## Ta5V2C7 in R-3m, P substituting for C (site 4 of 4), 14.3% P
r²SCAN results
density of states within about 0.4 eV of the Fermi level: 0.422 states/eV per atom

## LaIrRhSb2 in P4/nmm, neutral Sb-on-Rh antisite, 30-atom cell
PBEsol results
density of states within about 0.4 eV of the Fermi level: 0.490 states/eV per atom

## AgAu2In2Sn in #115, point defect In_Ag^0, 24 atoms/cell
r²SCAN results
remark: doubtful
density of states within about 0.4 eV of the Fermi level: 0.316 states/eV per atom

## C2In3La9 in #164, point defect In_La^0 (14-fold site), 28 atoms/cell
HSE06 results
density of states within about 0.4 eV of the Fermi level: 0.560 states/eV per atom

## CoTi2Si2 in P4/mbm, neutral Ti vacancy, 30-atom cell
HSE12s results
density of states within about 0.4 eV of the Fermi level: 0.307 states/eV per atom

## L12 Ni3Fe in Pm-3m, Au substituting for Fe, 1 in 8
PBEsol+SOC results
density of states within about 0.4 eV of the Fermi level: 0.903 states/eV per atom
net spin moment of the cell: 34.23 μB
largest spin moment on one atom: 2.886 μB
largest orbital moment on one atom, in size: 0.056 μB

## Ca2GaPd3 in #166, point defect Ta_Ca, Ta doping level: 25%
PBEsol results
density of states within about 0.4 eV of the Fermi level: 0.659 states/eV per atom

## NiSiZr in #62
r²SCAN results
density of states within about 0.4 eV of the Fermi level: 0.428 states/eV per atom

## ZrNb2Al in P4/mmm, neutral Nb interstitial, 32-atom cell
r²SCAN results
density of states within about 0.4 eV of the Fermi level: 0.747 states/eV per atom

## Ag12Au3Cu in #123
PBEsol+D3(BJ) results
remark: doubtful
density of states within about 0.4 eV of the Fermi level: 0.294 states/eV per atom

## orthorhombic copper germanium selenide in #44, point defect Bi_Cu, site fraction 1/10
HSE06 results
remark: doubtful: the average over energy may be far from the value at the Fermi level itself, and can even change the other way
density of states within about 0.4 eV of the Fermi level: 0.041 states/eV per atom

## Co12NbTa3 in #187, point defect Ta_Co^0 (next to 8 Co, 1 Nb and 3 Ta), 48 atoms/cell
r²SCAN results
density of states within about 0.4 eV of the Fermi level: 0.844 states/eV per atom